Calculated properties

When the S_O-Li_Ga complex in monoclinic Ga₂O₃ (charge -1, spin 1/2, on the Ga site with 4 O at a mean 1.84 Å and the O site with 3 Ga at a mean 1.91 Å, about Cs symmetry, nucleus: S with 2 Ga at 2.30 Å and 1 Li at 2.37 Å, part of the defect and with the most spin) is calculated with PBEsol on HSE06 geometries (remark: this charge is never the stable one; the isotropic part lacks core polarization), the isotropic component of the sulfur-33 hyperfine interaction is 18.0 MHz and the dipolar part T of the ³³S hyperfine tensor (A∥ = A_iso + 2T) is 62.8 MHz.
We ran r2SCAN ΔSCF on r2SCAN+rVV10 geometries on a Zr atom (in Cl3Zr; bonded to 3 Cl, and to 2 O of the surface) of the adsorbed product of the step ZrCl4 → ZrCl3* + Cl* on bare monoclinic-phase HfO₂ (1̄11) substrate (adsorption density 0.76 nm⁻²) (remark: not checked against measurements; the product may have lower forms; less sure for a transition metal in a compound) and found that its Zr 3d5/2 core-level shift with respect to Zr bound to 4 Cl atoms in gaseous ZrCl₄ is -1.76 eV, its ΔBE_initial(Zr 3d5/2) vs. Zr bonded to 4 Cl in ZrCl₄(g) is -0.55 eV and its final-state effect on the Zr 3d5/2 core-electron binding energy shift from Zr bonded to 4 Cl in gaseous ZrCl₄ is -1.21 eV.
When SiH₃Cl* → SiH₂Cl* + H* on Si-terminated C54-TiSi₂(111) with preadsorbed CH₃ at 10.3 nm⁻² (cell cross-section 1.36 nm^2) is calculated with harmonic transition-state theory on rev-vdW-DF2 (remark: this method missed its lab check on clean surfaces' barriers; the surface itself rearranges; the layer rearranges into a lower form than its reference; the layer has a lower arrangement that the search missed; counts from the reactant's rearranged layer; the top may be too high, as its layer is in a higher form than the reactant's; may include a further rebuilding of the surface; the barrier may be too low, as DFT didn't follow the whole path), the log₁₀ of the forward rate constant k_f (s⁻¹) at 200 °C is -9.5, the log₁₀ of the forward rate constant k_f (s⁻¹) at 300 °C is -6.0 and the log₁₀ of the forward rate constant k_f (s⁻¹) at 400 °C is -3.6.
When Li on Al's site next to interstitial H in wurtzite AlN in P63mc (charge 0, spin 1/2, about Cs symmetry, nucleus: N with 3 Al at 1.89 to 1.93 Å and 1 Li at 2.10 Å, with the most spin) is calculated with r2SCAN on HSE06 geometries, the ¹⁴N nuclear quadrupole coupling constant is 5.07 MHz and the spin-up minus spin-down electron count in the atom's Voronoi cell is 0.685 electrons.
When interstitial B in bixbyite In2O3 in Ia-3 (charge +3) is calculated with HSE06 (partly with r2SCAN force constants) + T-matrix (remark: not checked against measurements; the defect's scattering is probably a little low; a charged defect's resonance can depend on the cell's size), the lowest phonon resonance frequency (sharp or broad resonance) in the scattering phase shifts is 2.8 THz.
When the Zn_Al-Zn_Al complex in alpha-Al₂O₃ in R3̄c, rhombohedral (charge +1, spin 3/2, about C1 symmetry, nucleus: Zn with 6 O at 1.92 to 2.08 Å, part of the defect, 1.99 Å from the atom with the most spin) is calculated with HSE06 (remark: the ground state is unsure; the isotropic part lacks core polarization), the isotropic hyperfine coupling constant of ⁶⁷Zn is -34.2 MHz and the b(⁶⁷Zn) (hyperfine convention A∥ = a + 2b) is -4.26 MHz.
When the Cuᵢ-Sn_Si complex in α-quartz SiO₂ (charge +2, spin 1/2, about C1 symmetry, nucleus: Si with 4 O at 1.57 to 1.68 Å, 2.75 Å from the atom with the most spin) is calculated with r2SCAN on HSE06 geometries (remark: the isotropic part lacks core polarization), the Fermi-contact hyperfine coupling a for silicon-29 is 4.61 MHz and the ²⁹Si anisotropic HFCC A_aniso (A∥ = A_iso + 2A_aniso) is -0.47 MHz.
We ran r2SCAN on the Σ9 (114)[11̄0] symmetric tilt grain boundary in fcc Cu (stretched perpendicular to the GB plane at 0 K, in-plane lattice parameters fixed, bicrystal of 54 sites, 2.5 Å minimum width, GBs 12 Å apart, energy cutoff of 450 eV, strain measured from the undoped bicrystal length, tension taken as positive) (remark: a lower structure of the boundary may exist; the cell's two boundaries interact) and found that its normal component of stress at 0% extension is 0.7 GPa, its normal component of stress at 3% extension is 5.9 GPa, its normal component of stress at 6% extension is 9.7 GPa, its normal component of stress at 9% extension is 12.3 GPa, its normal component of stress at 12% extension is 14.5 GPa and its normal component of stress at 15% extension is 15.6 GPa.